According to LAK on r²SCAN geometries, an O atom (neighbours Ga at 1.85 Å (which has 4 O), In at 2.08 Å (3 O), In at 2.26 Å (6 O); 3.91 Å from the defect) at an O vacancy holding one H (charge -1; as H on metal; the missing O was bonded to 1 In and 3 Zn; nearest metals Zn at 1.7 Å, Zn at 1.9 Å, Zn at 2.6 Å, In at 3.1 Å and Ga at 3.3 Å) in am-InGaZnO4 (remark: such values missed their lab check; a learned potential made the glass; metals trap two of the electrons, and in HSE06 such forms are almost never as stable as charge +1) has a quadrupole coupling C_Q of ¹⁷O of -3.03 MHz and a field-gradient asymmetry η of 0.65.